DFT results

crystal & case & method & remark & magnitude of the imaginary mode of N in a rigid host, lowest of three modes [cm-1] & second-highest of the three vibrational frequencies of N in the frozen host [cm-1] & wavenumber of the highest of three localised nitrogen modes in a rigid host [cm-1] \\
\hline
an extra N atom in amorphous Al60Ti40 & in one cell, at the highest saddle of the easiest endless path, with nearby atoms Al 1.86, Al 1.92, Ti 1.97, Ti 2.00, Ti 2.49 Å away & r2SCAN meta-GGA & a learned potential made the glass & 165 & 559 & 633 \\